First-principles data

crystal	space group	theory	volume per atom [Å³ per atom]
Tm₃S₄	C2/m, No. 12	r²SCAN+rVV10	22.6
CaAu₆Bi₂	P-3m1, No. 164	PBEsol	21.5